First-principles data

We ran r²SCAN on Ga interstitial migration in theta-Al2O3 (path: the lowest for long-range travel along one line, charge +1) (remark: a rival form or path lies close; not checked against measurements) and found that its lowest principal value of the saddle's elastic dipole less the ground state's orientation average (positive if it expands the crystal) is -11.4 eV, its middle principal value of the saddle's elastic dipole less the ground state's orientation average (positive if it expands the crystal) is 0.2 eV and its highest principal value of the saddle's elastic dipole less the ground state's orientation average (positive if it expands the crystal) is 5.0 eV.
When an unsupported w-GaN(10-10) film (P6_3mc, 6 cation layers) (double-sided adsorption, 2 HCl per side per (2×1) cell of 33 Å²) is calculated with r²SCAN+rVV10 (remark: not checked against measurements), the mean bond length in cation layer 1 (counted from the surface, mean of both faces) is 1.980 Å, the mean bond length in cation layer 2 (counted from the surface, mean of both faces) is 1.948 Å and the mean bond length in cation layer 3 (counted from the surface, mean of both faces) is 1.948 Å.
When SiH3OCH(CH2N(CH3)2)(CH3) on Ni(111) is calculated with detailed balance with unit sticking on optB88-vdW//rev-vdW-DF2 (remark: the same calculation in rev-vdW-DF2 missed its lab check on binding energies), the log10 of the desorption rate constant in s⁻¹ (200 °C) is 6.8, the log10 of the desorption rate constant in s⁻¹ (300 °C) is 8.5 and the log10 of the desorption rate constant in s⁻¹ (400 °C) is 9.7.
When H_i in a-In-Ga-O (In:Ga = 2:1) (charge: -1, H–In bonds: 1.83 Å and 2.42 Å, nearest O to H: 2.45 Å) is calculated with r²SCAN (remark: a learned potential made the glass; this method's wavenumbers just missed their lab check), the highest harmonic wavenumber of H is 1386 cm-1 and the Bader charge of H is -0.43 e.
We ran DD-RSH-CAM on Si on O's site in ZrO2 (Pca21) (on the 4a site with 3 Zr + 1 O neighbours at a mean 2.23 Å) and found that its distance from the Si atom to its nearest neighbour, Zr (charge -2) is 2.43 Å and its displacement of the Si atom from the lattice site (charge -2) is 0.85 Å.
When one Sr atom on free-standing monolayer h-BN with a divacancy is calculated with HSE06+rVV10 on r²SCAN+rVV10 geometries (remark: the same calculation in r2SCAN+rVV10 missed its lab check), the binding energy (at its deepest site, against the free atom, positive if bound) is 6.39 eV, the energy relative to the free atom (at the transition state for passing through) is -2.67 eV, the energy relative to an adatom on the pristine sheet (at its deepest site) is -6.16 eV and the energy relative to an adatom on the pristine sheet (at the transition state for passing through) is -2.43 eV.
We ran PBEsol on HSE06 geometries on substitutional Te (TeSi) in diamond cubic Si (charge state +1, total spin 1/2, approximate point group Td (-43m)) (remark: probably depends on the cell's size; sensitive to the k-mesh) and found that its net spin on all the Si atoms is 0.97 electrons and its net spin on all the Te atoms is 0.03 electrons.
We ran HSE06 + Boltzmann transport with a constant relaxation time on rock-salt YP (r2SCAN lattice parameters and atomic positions) (remark: the same calculation in r2SCAN missed its lab check on Hall coefficients for a constant mean free path; its Fermi surface is small, so slight doping could change this greatly) and found that its ordinary weak-field Hall coefficient at 295 K (negative if electron-like) is -47.0 ×10⁻¹⁰ m³/C.
We ran scalar-relativistic r²SCAN on a pair of neutral Y and Hf atoms in vacuum (lowest-energy electronic state found) and found that its energy of the next electron configuration found above the lowest (0.35 Å apart) is 0.48 eV, its energy of the next electron configuration found above the lowest (0.45 Å apart) is 0.82 eV, its energy of the next electron configuration found above the lowest (0.5 Å apart) is 0.97 eV, its energy of the next electron configuration found above the lowest (0.6 Å apart) is 0.61 eV, its energy of the next electron configuration found above the lowest (0.7 Å apart) is 0.99 eV and its energy of the next electron configuration found above the lowest (0.8 Å apart) is 0.72 eV.
We ran PBE0-D3(BJ)//ωB97X-D3(BJ) on the gas-phase dissociation PMe2(iPr) → PMe(iPr) + CH3 (remark: not checked against measurements) and found that its bond dissociation energy at 0 K is 3.05 eV.
When a surface Ru atom (bonded to 6 Al and 4 Ru, and to O of the adsorbate; 0.1 Å above the adsorbate-free surface's top heavy atom; one of 4 alike) beside intact adsorbed RuO4 on bare RuAl(110) (coverage 1.00 per nm²) is calculated with PBEsol ΔSCF on r²SCAN+rVV10 geometries (remark: its lab check passed, but had no case like this; partly dissociated, with a bond stretched by over 18%; at best metastable, as a reacted form is lower), the core-level Ru 3d5/2 binding-energy shift (relative to the substrate's own line) is 0.26 eV.
We ran harmonic transition-state theory on RPBE//rev-vdW-DF2 on the reaction OH* → H* + O* on Al-terminated γ-TiAl(110) and found that its log10 of the forward rate constant in s⁻¹ (200 °C) is 7.3, its log10 of the forward rate constant in s⁻¹ (300 °C) is 8.3, its log10 of the forward rate constant in s⁻¹ (400 °C) is 9.0 and its log10 of the backward rate constant in s⁻¹ (300 °C, per site at unit coverages) is -1.2.